trigonal NbFe₂C₂ [P3̄m1], double counting: fixed, bands: pbesol, kelvin: 600 by PBEsol+DMFT at 600 K with a fixed double counting => magnetic-ion share of the DMFT DOS at the gap edge where that share is smaller (0 if gapless or if a wide band sets the gap) 0.00 %